Simulation summary

| Formula | Space group | Theory | Remark | E − E(C2/m) [meV atom⁻¹] |
|---|---|---|---|---|
| perovskite CdSnO3 | - | SevenNet-0 (machine-learned potential) | - | -66.42 |
| tetragonal Ge2Si | I4/mmm | PBE | doubtful: it includes the strain energy of another functional's geometry | 413.5 |
| L10 NiFe | - | r2SCAN | doubtful: it includes the strain energy of another functional's geometry | -81.72 |
| SrRuO3 | Imma | PBEsol | doubtful: it includes the strain energy of another functional's geometry | -4.85 |
| epsilon-TiO | - | r2SCAN | doubtful: it includes the strain energy of another functional's geometry | -66.21 |
| HfZrO4 | I41/a | WC | doubtful: it includes the strain energy of another functional's geometry | -17.73 |
| alpha′-CoFe | - | PBE | doubtful: it includes the strain energy of another functional's geometry | -220.7 |
| monoclinic PbSnS2 | Cm | vdW-DF-cx | doubtful | 0.02 |